First-principles data

* TiSi2 [Fddd], off-center N on Ti's site, with a the shortest axis and c the longest: PBEsol + defect scattering theory (remark: not checked against measurements) residual resistivity in the dilute limit (averaged over directions) 28.1 μΩ cm per at.%
* interstitial hydrogen in amorphous indium gallium zinc oxide (In:Ga:Zn = 2:1:1), 171-atom sample no. 2: HISS (remark: a learned potential made the glass; the activation energy is too high, to judge by measurements) long-range migration barrier from the deepest site (charge +1) 1.24 eV
* amorphous SiO2 on amorphous InGaZnO4, O atom (bonded to 1 H at 0.97 Å, 1 Zn at 2.13 Å and 2 In at 2.25 to 2.29 Å; bonded to the added H; 2.4 Å into the amorphous InGaZnO4 from the interface) at a Ga vacancy with added H (charge 0; 2.8 Å into the amorphous InGaZnO4 from the interface) in a stack: PBEsol ΔSCF on HSE06 geometries (remark: atoms' shifts narrowly missed their lab check; one small model of the interface; includes a wider rearrangement of the stack) core-level O 1s binding-energy shift (relative to the mean line inside the amorphous InGaZnO4 without the defect) 1.07 eV, initial-state part of the O 1s shift (relative to the mean line inside the amorphous InGaZnO4 without the defect) 0.35 eV, final-state (screening) part of the O 1s shift (relative to the mean line inside the amorphous InGaZnO4 without the defect) 0.72 eV
* N on O's site in amorphous In-Ga-Zn oxide (In:Ga:Zn = 1:1:2), at an O site originally bonded to Zn at 1.97 Å, In at 2.12 Å, In at 2.17 Å, In at 2.30 Å, Fermi level at the conduction band minimum, against ½N2 and ½O2: DFT-r2SCAN (remark: a learned potential made the glass; not checked against measurements, and a related check on crystals missed; one site in one model) formation energy (charge +1) 5.48 eV, formation energy (charge -1) 3.94 eV
* amorphous In-Ga-Zn oxide (In:Ga:Zn = 5:1:6), Zn atom (bonded to 4 O; 2.88 Å from the defect) at an O vacancy holding two H (charge +2; as one H on metal and a hydroxyl; the missing O was bonded to 2 In and 1 Ga; nearest metals Ga at 1.7 Å, In at 2.1 Å, Zn at 3.2 Å, In at 3.3 Å and Zn at 3.4 Å): DFT-r2SCAN (remark: such values missed their lab check; a learned potential made the glass) quadrupole coupling C_Q of ⁶⁷Zn 11.2 MHz, field-gradient asymmetry η 0.65
* amorphous InGaZnO4, O atom (bonded to 2 In, 1 Ga and 1 Zn; 3.82 Å from the defect) at interstitial H (charge -1; as a hydroxyl; nearest metals Ga at 2.5 Å, In at 2.6 Å, Zn at 2.8 Å, Zn at 2.9 Å and In at 3.1 Å): LAK on r²SCAN geometries (remark: such values missed their lab check; a learned potential made the glass; it may ionize in a larger cell; metals trap two of the electrons, and in HSE06 such forms are almost never as stable as charge +1) quadrupole coupling C_Q of ¹⁷O -2.60 MHz
* trigonal Te [P3121], interstitial Al, with the pure elements as reservoirs: DFT-HSE06 (remark: an unsure finite-size correction; a lower state may be missing; not checked against measurements) formation energy with Fermi level in mid gap 0.77 eV, most stable charge with Fermi level in mid gap 1 e, formation energy with Fermi level at valence band top (charge +3) 0.09 eV, formation energy with Fermi level at valence band top (charge +1) 0.41 eV, formation energy with Fermi level at valence band top (charge 0) 0.86 eV
* amorphous In-Ga-Zn oxide (In:Ga:Zn = 1:1:4), Zn atom (bonded to 4 O; 3.86 Å from the defect) at an O vacancy (charge 0; the missing O was bonded to 4 Zn; nearest metals Zn at 1.7 Å, Zn at 1.8 Å, Zn at 2.0 Å, Zn at 2.1 Å and Zn at 2.8 Å): HSE06 on r²SCAN geometries (remark: such values missed their lab check; a learned potential made the glass) quadrupole coupling C_Q of ⁶⁷Zn 21.9 MHz
* Cu [Fm-3m, #225], carbon in an interstitial position (C(i)), under 1 bar each of CH4 and H2, if no compound forms: DFT-r2SCAN (remark: this method missed its lab check on heats of solution) log10 of the solubility in C atoms per host atom (100 °C) -42.7, log10 of the solubility in C atoms per host atom (400 °C) -21.3, log10 of the solubility in C atoms per host atom (800 °C) -11.2
* the gas-phase dissociation Mo(NtBu)2Cl → Mo(NtBu)2 + Cl: r²SCAN-D4//ωB97X-D3(BJ) (remark: not checked against measurements; a ground state's spin is unsure) bond dissociation energy at 0 K 4.82 eV
* SiCl3OH* → SiCl2OH* + Cl* on the Si-terminated Mo3Si(110) surface: r²SCAN+rVV10//rev-vdW-DF2 (remark: the same calculation in rev-vdW-DF2 missed its lab check; DFT didn't follow the whole path) activation barrier from the adsorbed reactant 0.28 eV, energy of the transition state relative to the gas-phase reactant -0.38 eV
* Ru(0001) (clean surface), reaction Ru(tmm)(CO)3 → Ru(tmm)(CO)2* + CO* (Ru(tmm)(CO)3 = tricarbonyl(trimethylenemethane)ruthenium) at a full inhibitor layer of C6H6 (bound by C6H6 → C6H6*; 2.5 per nm²), less one molecule per cell,, 1.57 nm² cell, gas at 10 Pa: transition-state theory on rev-vdW-DF2//r²SCAN+rVV10 (remark: not checked against measurements; with estimated vibrations) Arrhenius activation energy of the reaction from the adsorbed state (250 °C) 0.12 eV, log10 of the rate constant of the reaction from the adsorbed state in s⁻¹ (250 °C) 12.0, log10 of the reverse rate constant in s⁻¹ (250 °C) 8.6, log10 of the forward rate per site in s⁻¹, ignoring the reverse reaction (250 °C) 4.2
* one Rh atom on free-standing monolayer 1H-MoSe2 with a vacancy of one Mo and all its six Se neighbours: RPBE on r²SCAN+rVV10 geometries (remark: the same calculation in r2SCAN+rVV10 missed its lab check; includes a lasting relaxation of the sheet; the empty opening is metastable) binding energy (at its deepest site, against the free atom, positive if bound) 6.05 eV, energy relative to an adatom on the pristine sheet (at its deepest site) -3.94 eV
* elementary step CH3CH2OH* + * → CH3CHOH* + H* on Co(0001): optB88-vdW//rev-vdW-DF2 (remark: the same calculation in rev-vdW-DF2 missed its lab check) activation barrier from the adsorbed reactant 0.94 eV, energy of the transition state relative to the gas-phase reactant 0.24 eV
* initially bare W(110), after adsorbing 21.2 F per nm², removal of one surface atom as WF6(g), 0.85 nm² cell: RPBE//r²SCAN+rVV10 (remark: not checked against measurements; a rebuilt layer, which a real surface needn't reach; an upper bound) removal energy (at the easiest site found, with any ligands taken from the surface) -0.55 eV
* gas-phase dissociative attachment (e + Te(NH2)2 → NH2⁻ + Te(NH2)): ωB97M-V//ωB97X-D3(BJ) (remark: not checked against measurements) thermochemical threshold energy at 0 K 1.62 eV
* cation–anion codoped Pca2₁ ZrO2 (V on 12.5% of cation sites, N on 6.25% of anion sites), stress-free, one quasi-random Zr28V4O60N4 cell, single domain, axis 1 the long one and 3 along the polarization as counted from fluorite: DFT-r2SCAN (remark: not checked against measurements; the polar phase is strongly distorted; a more distorted form of the stress-free polar phase is lower) piezoelectric constant e33 -1.55 C/m², piezoelectric constant e31 -2.09 C/m², piezoelectric constant e32 -1.30 C/m², piezoelectric constant e15 -0.32 C/m², piezoelectric constant e24 0.82 C/m²
* SiO2/Si(001) interface, Si dangling bond (backed by three Si, a model of the Pb1 centre) with added H near the interface, 0.7 Å into the Si from interface 2: HISS (remark: one site in one model; a lower structure may be missing; the same calculation in HSE06 missed its lab check) passivation reaction energy (negative if exothermic) exchanging atoms with H2 molecules (Fermi level at mid-gap of Si) -1.28 eV
* single Mo adatom on 2 ML pseudomorphic Ta/Mo(110): r²SCAN+rVV10 (remark: this method missed its lab check on metal adatoms; the added element's arrangement is assumed) adsorption energy from the free atom (negative if bound) -4.404 eV
* AlMe2Cl adsorbed on α-quartz SiO2(10-10) with 7.6 vicinal silanols per nm², coverage 0.76 per nm², intact: CCSD(T)-corrected RPA+rSE//r²SCAN+rVV10 (remark: not checked against measurements; counts from the monomer, though the vapour can be largely dimers) adsorption energy (negative if bound) -1.32 eV
* amorphous In-Ga-Zn oxide (In:Ga:Zn = 1:3:2), O atom (of those within 4 Å) whose 1s level changes most at an O vacancy (charge +2): LAK with a full core hole on r²SCAN geometries (remark: such values missed their lab check; a learned potential made the glass; some sites include a lasting rearrangement of the glass) shift of the onset of the O K-edge absorption (relative to the same atom without the defect, mean over the 5 sites where it's bonded to 2 Ga and 1 Zn) -0.54 eV, shift of the onset of the O K-edge absorption (relative to the same atom without the defect, mean over the 3 sites where it's bonded to 3 Ga) -0.19 eV, shift of the onset of the O K-edge absorption (relative to the same atom without the defect, mean over the 3 sites where it's bonded to 1 In, 2 Ga and 1 Zn) 0.35 eV, shift of the centroid of the O K-edge absorption (relative to the same atom without the defect, mean over 16 sites) -0.09 eV, shift of the centroid of the O K-edge absorption (relative to the same atom without the defect, lowest of 16 sites) -0.67 eV, shift of the centroid of the O K-edge absorption (relative to the same atom without the defect, highest of 16 sites) 0.43 eV
* polar orthorhombic (Pca21) ZrO2 with Ga on 6.25% of the cation sites, Sc on 6.25% of the cation sites and compensating vacancies on 3.12% of the O sites, stress-free, one quasi-random Zr28Ga2Sc2O62 cell, uniform polarization reversal with the polar and spacer layers swapping roles: DFT-PBEsol (remark: not checked against measurements; the polar phase is strongly distorted) switching barrier 43.8 meV per formula unit, energy of the reversed state relative to the start, with the dopants left in place 41.6 meV per formula unit, spontaneous polarization (half the charge switched along c) 40.7 μC/cm²
* zinc-blende Ge0.5Si0.5, substitutional carbon on the silicon site (C(Si)), ordered model, neutral, 1e20 defects/cm³: r²SCAN + T-matrix and Boltzmann transport (remark: this method missed its lab check; the real, disordered material conducts heat much less well) mean phonon-defect scattering rate from the mass change alone (0.5 THz) 0.00047 ns⁻¹, mean phonon-defect scattering rate from the mass change alone (1 THz) 0.0077 ns⁻¹, mean phonon-defect scattering rate from the mass change alone (1.5 THz) 0.042 ns⁻¹, mean phonon-defect scattering rate from the mass change alone (2 THz) 0.16 ns⁻¹, mean phonon-defect scattering rate from the mass change alone (3 THz) 1.8 ns⁻¹, mean phonon-defect scattering rate from the mass change alone (4 THz) 2.9 ns⁻¹
* neutral complex [Pd(NO3)(OH)(H2O)2] in water, square planar, singlet, ligand bound by 1 O; ligand, in any protonation state: nitrate: ωB97M-V/SMD//B3LYP-D4 with 12 explicit outer waters total intrinsic atomic orbital charge on the outer waters 0.12 e
* alpha-Al2O3, bromine in an interstitial position (Br(i)), in the lowest form on its migration path: DFT-PBEsol (remark: a rival form or path lies close; not checked against measurements) relaxation volume (charge +1, Fermi level at the valence band top) 25.7 Å³, relaxation volume (charge +1, Fermi level at the conduction band bottom) 33.9 Å³
* (100) surface of LiF, reaction Li* + F* + H(Me2amd)(g) → Li(Me2amd)* + HF(g) (Me2amd = N,N'-dimethylacetamidinate) at a top Li atom (originally bonded to 5 F), 1.18 nm² cell: rev-vdW-DF2//r²SCAN+rVV10 (remark: not checked against measurements) reaction energy of the ligand's uptake 2.12 eV
* SiGe (F-43m) with Tl replacing 3.12% of the Si atoms (7.3×10²⁰ cm⁻³), ordered alloy, periodic array of neutral dopants, at the undoped r2SCAN lattice, no spin-orbit coupling: HSE06 on r²SCAN geometries (remark: this method missed its lab check) optical effective mass (undoped host with as many holes in rigid bands) 0.323 m_e, unscreened plasma energy (undoped host with as many holes in rigid bands) 1.77 eV
* Al3Ni2 [P-3m1, #164], chlorine in an interstitial position (Cl(i)): DFT-r2SCAN (remark: a host atom left its site as it relaxed) relaxation volume (180-site supercell) 16.1 Å³, distance from the defect atom to the nearest Al atom 2.16 Å, Bader charge of the Cl defect atom -1.16 e
* gaseous [CuI]2, name: copper monoiodide dimer: CCSD(T)//ωB97X-D3(BJ) (remark: not checked against measurements; probably a little low, as the bonds to iodine come out too short) vertical electron affinity 0.67 eV, anion vertical detachment energy (the anion is rearranged) 2.28 eV
* a-HfO2 on monolayer WSe2, O atom (bonded to 4 Hf at 2.05 to 2.82 Å; 6.6 Å into the amorphous HfO2 from the interface) in a stack: HSE06 on HSE06+D3(BJ) geometries (remark: one small model of the interface) intrinsic-atomic-orbital (IAO) charge of O (ground state) -0.80 e
* gas-phase dissociative electron attachment e⁻ + Mg(NMe2)(OH) → Mg(OH) + NMe2⁻: r²SCAN-D4//ωB97X-D3(BJ) (remark: not checked against measurements) thermochemical threshold energy at 0 K 2.14 eV
* LuAl3 [Pm-3m, #221], chemical (antisite) disorder, long-range order parameter 0.00, where 1 is ordered and 0 random, atoms at rest, averaged over directions: PBEsol + Kubo-Greenwood (remark: not checked against measurements; the lattice partly rebuilt itself on relaxing; a cell changed shape, which a film might not allow) residual resistivity 102 μΩ cm